First-principles data

When Al2NP(11-20) (P3m1) (8.7 Å slab) is calculated with r2SCAN+rVV10, the surface formation energy is 0.52 J m⁻².
When zinc-blende cadmium telluride(110) (F-43m) (9.3 Å slab) is calculated with revPBE (remark: doubtful: it includes the strain energy of another functional's geometry), the surface formation energy is 0.13 J m⁻².
We ran DFT (PBE) on arsenopyrite-type RuSbTe(001) (12.1 Å slab) (remark: doubtful: it includes the strain energy of another functional's geometry) and found that its surface formation energy is 0.91 J m⁻².
When beryllium telluride(110) (F-43m) (13.9 Å slab) is calculated with DFT (PBE) (remark: doubtful: it includes the strain energy of another functional's geometry), the surface formation energy is 0.41 J m⁻².
When ordered Ta0.5Nb0.5As0.5P0.5(100) (Imm2) (8.3 Å slab) is calculated with DFT (PBE) (remark: doubtful: it includes the strain energy of another functional's geometry), the surface formation energy is 2.44 J m⁻².
We ran DFT (r2SCAN) on the (001) surface of anhydrite (CaSO4) (Cmcm) (10.5 Å film) and found that its surface formation energy is 0.43 J m⁻².
We ran DFT (LDA) on PdAu2(001) (I4/mmm) (5.9 Å slab) and found that its surface formation energy is 1.49 J m⁻².
When GeSiC(010) (Imm2) (5.1 Å slab) is calculated with DFT (PBEsol), the surface formation energy is 1.66 J m⁻².
When the (110) surface of L10 NiFe (P4/mmm) (8.7 Å film) is calculated with DFT (LDA), the surface formation energy is 3.35 J m⁻².
We ran DFT (PBE) on hexagonal gallium nitride(10-10) (11.2 Å slab) and found that its surface formation energy is 1.56 J m⁻².
When FeCoAs2(100) (Pmn21) (10.2 Å slab) is calculated with MACE-MPA-0 (machine-learned potential), the surface formation energy is 1.32 J m⁻².
When PtNiGe2(100) (Pmn21) (5.4 Å slab) is calculated with optB86b-vdW (remark: doubtful: it includes the strain energy of another functional's geometry), the surface formation energy is 1.56 J m⁻².
We ran PW91 on the (11-20) surface of PbSnSTe (R3m) (4.3 Å film) (remark: doubtful: it includes the strain energy of another functional's geometry) and found that its surface formation energy is 0.13 J m⁻².
We ran MACE-MPA-0 (machine-learned potential) on tetragonal molybdenum dioxide(001) (6.3 Å slab) and found that its surface formation energy is 1.48 J m⁻².
We ran MACE-MPA-0+D3(BJ) (machine-learned potential) on ordered Sr0.5Ca0.5TiO3(100) (I-42m) (5.4 Å slab) and found that its surface formation energy is 1.15 J m⁻².
We ran PET-OMAD-S (machine-learned potential) on the (100) surface of InGa2Al2P5 (Imm2) (3.9 Å film) and found that its surface formation energy is 0.74 J m⁻².